DFT results

With rev-vdW-DF2 on r2SCAN+rVV10 geometries, we obtain for the reaction Si-H + H2 → Si-H + H2 of one molecule with one Si-H bond in amorphous SiCN:H with a hydrogen content of 39 at.% (simulation cell Si36N22C28H54) (at one 1.49 Å bond picked as typical, with the attacked Si bonded to 1 H, 1 N and 2 C, and the leaving H to 1 Si) (remark: not checked against measurements; the glass is a bond-switching model) an energy of the pre-reaction complex relative to the gas-phase molecule and the bare glass of 0.04 eV.
Calculations on an O atom (bonded to 2 In and 1 Zn; 3.04 Å from the defect) at an O vacancy (charge 0; the missing O was bonded to 1 Ga and 3 Zn; nearest metals Zn at 1.5 Å, Zn at 1.6 Å, Zn at 1.6 Å, Ga at 2.7 Å and In at 3.5 Å) in amorphous In-Ga-Zn-O (In:Ga:Zn = 1:2:1) with DFT-r2SCAN (remark: such values missed their lab check; a learned potential made the glass) yield a ¹⁷O quadrupolar coupling constant C_Q of 6.03 MHz and a quadrupolar asymmetry of 0.33.
Calculations on an O atom (bonded to 1 In and 3 Zn; 3.39 Å from the defect) at an O vacancy holding one H (charge +1; as H on metal; the missing O was bonded to 2 In, 1 Ga and 1 Zn; nearest metals In at 2.0 Å, Zn at 2.1 Å, Ga at 2.2 Å, In at 2.8 Å and Zn at 3.2 Å) in amorphous InGaZnO4 with DFT-r2SCAN (remark: such values missed their lab check; a learned potential made the glass) yield a ¹⁷O quadrupolar coupling constant C_Q of 3.66 MHz and a quadrupolar asymmetry of 0.81.
With DFT-HSE06, we obtain for interstitial Cr in B4C (Cm) (remark: a lower state may be missing; less sure for a partly filled d or f shell; a charge may not be stable; the host's gap may be too narrow; this method missed its lab check) a trap level Et − Ev (+2/+3) of 0.02 eV and a trap depth Ec − Et (+2/+3) of 3.78 eV.
With r2SCAN+rVV10//rev-vdW-DF2, we obtain for the dissociation of CH3C* into CH2C* and H* on N-terminated ε-TaN(10-11) (remark: not checked against measurements) a ΔEr (each adsorbed species calculated separately) of -0.38 eV.
Calculations on wurtzite AlN co-doped with Ca (16.7% of cation sites) and Ti (16.7% of cation sites) ((0001) film at -3% biaxial strain, one quasi-random Al32Ca8Ti8N48 cell) with r2SCAN+rVV10 yield a mean Z* of N normal to the c axis of -2.71 e and a mean Born dynamical charge of N along [0001] or [001] (c axis) of -2.81 e.
Calculations on gaseous VMe3 (name: trimethylvanadium) with ωB97M-V//ωB97X-D3(BJ) yield a V 3d character of the vertically ionized orbital of 93 % and an RMS radius of the orbital vacated by vertical ionization of 1.0 Å.
With PBEsol + Boltzmann transport with a constant mean free path, we obtain for Tl2PdSe2 (Pbam) (r2SCAN structure, axes c < a < b) (remark: the same calculation in r2SCAN missed its lab check; without dispersion, so weakly bound layers or chains may lie too far apart; it has a gap, or nearly one, in some functional, so may be no metal; so anisotropic that a polycrystal's value can lie far from the mean) a weak-field ordinary Hall coefficient at 295 K with the magnetic field along the a axis of -48.3 ×10⁻¹⁰ m³/C, an initial slope dρ_H/dB of the ordinary Hall resistivity for B ∥ b at 295 K (negative if electron-like) of -177 ×10⁻¹⁰ m³/C, a low-field ordinary RH (295 K, H ∥ c) of -42.4 ×10⁻¹⁰ m³/C and a 295 K ordinary Hall coeff. (low field, avg. over directions, − for electrons, + for holes) of -89.2 ×10⁻¹⁰ m³/C.
With ωB97M-V//ωB97X-D3(BJ), we obtain for the process e⁻ + Zr(OH)4 → Zr(OH)3⁻ + OH (DEA, gas phase) (remark: not checked against measurements) a thermochemical onset at 0 K of 5.16 eV.
With ωB97M-V/SMD//B3LYP-D4, we obtain for the aqueous cleavage of the Si-O bond of Si(OSiH3)(OH)F-OSiH3 (a cluster model of SiO2) by water (3 further explicit waters, in pure water, associative path) (remark: this method missed its lab check) an electronic energy of the reactant complex relative to the isolated reactants of -37.7 kJ mol⁻¹, a ΔE_elec of TS1 (Si-O formation) vs. separated reactants of -21.1 kJ mol⁻¹, an electronic energy of the first intermediate (adduct) relative to the separated reactants of -25.1 kJ mol⁻¹, an electronic energy of the transition state involving 3 hydrogen transfers (TS2) referenced to the infinitely separated reactants of 7.7 kJ mol⁻¹, an electronic energy of the second intermediate (adduct) relative to the isolated reactants of -12.1 kJ mol⁻¹ and an electronic energy of TS3 (Si-O bond cleavage) relative to the separated reactants of -8.1 kJ mol⁻¹.
Calculations on vacant O site near the boundary between non-crystalline HfO2 and non-crystalline Al2O3 (1.7 Å into the amorphous HfO2 from interface 2, at a site bonded to 1 Al + 2 Hf) with HISS (remark: one site in one model; shallow levels aren't counted; includes a wider rearrangement of the stack; the carrier is trapped on other atoms nearby; a lower structure may be missing) yield a stable charge state at the VBM of amorphous HfO2 of 2 e and a stable charge state at the CBM of amorphous HfO2 of -1 e.
Calculations on Te-alloyed anatase TiO2 with 4 Te on the Ti sublattice per 8 formula units (one quasi-random cell, stress-free) with r2SCAN+rVV10 (remark: this method missed its lab check; functionals give different forms of the rutile cell; the anatase cell is partly reconstructed; functionals give different forms of the anatase cell; these methods wrongly put other TiO2 phases below rutile) yield a total energy referenced to the rutile polymorph of -67.5 meV per formula unit.
Calculations on the gas-phase dissociation SiMe(OMe)3 → SiMe(OMe)2 + OCH3 with PBE0-D3(BJ)//ωB97X-D3(BJ) (remark: not checked against measurements) yield a BDE at 0 K of 4.93 eV.
Calculations on the gas-phase dissociative ionization e⁻ + SnHEt → SnEt⁺ + H + 2 e⁻ with r2SCAN-D4//ωB97X-D3(BJ) (remark: not checked against measurements) yield a thermochemical onset at 0 K of 9.33 eV.
With RPBE, we obtain for a Ge dangling bond (backed by two Ge and one O) near the interface of HfO2 on Ge(001) (0.4 Å into the Ge from interface 2, the lower (001) face of Ge against HfO2, total charge 0, reaction: Ge• + H2 → Ge-H + H) (remark: one path at one site in one model; the released atom ends up bonded, not free; the start is hardly a minimum; not checked against measurements) a ΔEIS vs. DB⁰ + H2(g) of 1.20 eV.
Calculations on intermetallic SrCd2 (Imma) (r2SCAN structure, axes a < b < c) with r2SCAN + SOC yield an areal ballistic conductance for transport normal to the (001) plane of 0.347 ×10¹⁵ S/m², an areal ballistic conductance for transport normal to the (100) plane of 0.364 ×10¹⁵ S/m², an areal ballistic conductance for transport normal to the (010) plane of 0.338 ×10¹⁵ S/m², an areal ballistic conductance for transport normal to the (110) plane of 0.357 ×10¹⁵ S/m², an areal ballistic conductance for transport normal to the (101) plane of 0.368 ×10¹⁵ S/m² and an areal ballistic conductance for transport normal to the (011) plane of 0.347 ×10¹⁵ S/m².
With DFT-r2SCAN, we obtain for the Σ49 (853)[-111] symmetric tilt grain boundary in fcc Rh (remark: this method missed its lab check) a grain boundary energy of 1.425 J m⁻² and an excess volume per unit area of 0.27 Å.
Calculations on CCCC on Ni-terminated δ-Ni2Si(100), axes b < a < c with rev-vdW-DF2 (remark: this method missed its lab check) yield a formation energy relative to CH4(g) and H2(g) of 7.93 eV.
Calculations on interstitial carbon (C_i) diffusion in baddeleyite (O2Zr) (path: the lowest for long-range travel along one line, charge +4) with DFT-r2SCAN (remark: a rival form or path lies close; not checked against measurements) yield a migration volume (positive if pressure raises the barrier) of -14.5 Å^3, a biaxial strain sensitivity of the activation energy for migration, (001) plane, tension positive of -104 meV/% and a slope of the hopping barrier versus tensile strain for uniaxial loading along [100] of 228 meV/%.
With PBEsol on rescaled r2SCAN geometries, we obtain for a freestanding (100) thin film (t = 0.16 nm) of Mo (Im-3m) (1 atomic layer, 300 K, current along [011]) (remark: not checked against measurements; the relaxation wasn't fully converged) a ballistic conductance per unit width of 4.69 G₀/nm, a ballistic Landauer conductance per cross-sectional area G/A of 2.32 ×10¹⁵ S/m², a ballistic conductance per unit area relative to bulk of 1.88, a σ/σ_bulk (same constant τ) of 0.952 and a majority-spin fraction of the ballistic conductance of 73 %.
With DFT-r2SCAN, we obtain for a Zn atom (bonded to 4 O; 3.20 Å from the defect) at an O vacancy (charge +2; the missing O was bonded to 2 In and 2 Zn; nearest metals Zn at 2.1 Å, In at 2.3 Å, In at 2.5 Å, Zn at 3.0 Å and Zn at 3.1 Å) in amorphous In-Zn mixed oxide with a molar In-to-Zn ratio of 1:1 (remark: such values missed their lab check; a learned potential made the glass; the sign means little, as η is near 1) a C_Q(⁶⁷Zn) of 21.7 MHz and a quadrupolar asymmetry of 0.99.
With LC-ωPBE-D3(BJ)/SMD//B3LYP-D4, we obtain for the aqueous cleavage of the Si-C bond of Si(OH)3-CH2OH (a cluster model of a low-k film, as made or after a plasma) by OH⁻ (3 further explicit waters, etchant at 1 mol/L, associative path) (remark: this method missed its lab check; the change with temperature is unreliable) a per-bond log10 TST rate (rate in s⁻¹) for 1 M etchant at T = 80 °C of -6.7.
Calculations on Ni(CH2CHCH)Cp adsorbed on Si-terminated NiSi2(111) with rev-vdW-DF2 yield a Bader charge on the adsorbate (net) of -1.85 e, an adsorption-induced work function change at a coverage of one adsorbate per 1.15 nm² of -0.72 eV and a highest harmonic vibrational frequency of the adsorbate of 3120 1/cm.
Calculations on W on Ga's site in zinc-blende GaP (F-43m) (charge +1, 2 unpaired electrons, no free-carrier scattering, 1e20 defects/cm³) with r2SCAN + T-matrix and Boltzmann transport (remark: this method missed its lab check on dopants that give free carriers; leaves out scattering by the defect's spin or reorientation) yield an average phonon-defect scattering rate at 0.5 THz due to the mass difference only of 0.026 ns⁻¹, an average phonon-defect scattering rate at 1 THz due to the mass difference only of 0.59 ns⁻¹, an average phonon-defect scattering rate at 1.5 THz due to the mass difference only of 6.4 ns⁻¹, an average phonon-defect scattering rate at 2 THz due to the mass difference only of 93 ns⁻¹ and an average phonon-defect scattering rate at 3 THz due to the mass difference only of 41 ns⁻¹.